DFT results

| compound | space group | method | mean atomic volume [A^3/atom] |
|---|---|---|---|
| cubic Ca3SnSe4 | Pm-3m | HSE | 27 |